DFT (r2SCAN) predicts that interstitial C at the Lomer edge dislocation in Ge (Fd3̄m, No. 227) (Burgers vector 1/2⟨110⟩, line along ⟨110⟩, glide plane (001), core structure: 5/7 ring, one defect per 16.1 Å of line) (remark: the crystal between the cell's cores is strongly sheared) has a distance between carbon and its closest atom in the bulk, charge +1 of 1.86 Å, a q_Löwdin(C), bulk, defect charge +1 of -0.65 e and a m_Hirshfeld(C) in the bulk, q = +1 of 0.52 Bohr magnetons.